compound & symmetry & system & functional & result \\
\hline
Ru$_x$Rh$_{1-x}$Al (x = 0.5) & No. 221 & random alloy & r²SCAN & average Ru–Al nearest-neighbor distance 2.57 Å; average Rh–Al nearest-neighbor distance 2.59 Å \\
(Bi$_x$Eu$_{1-x}$)$_2$Te$_3$ (x = 0.9165) & No. 166 & random alloy & r2SCAN+rVV10 & average Bi–Te nearest-neighbor distance 3.16 Å; average Eu–Te nearest-neighbor distance 3.19 Å \\
Cu$_2$Zn$_{0.25}$Mn$_{0.75}$SiSe$_4$ & No. 31 & random alloy & r²SCAN & average Zn–Se nearest-neighbor distance 2.48 Å; average Mn–Se nearest-neighbor distance 2.54 Å \\
GaN$_{1-x}$Sb$_x$ (x = 0.062) & No. 186 & random alloy & r²SCAN & average Ga–N nearest-neighbor distance 1.97 Å; average Ga–Sb nearest-neighbor distance 2.40 Å \\